1. Ba7Mo4O19 in C2/m: r2SCAN meta-GGA shear modulus 38 GPa, elastic modulus (E) 100 GPa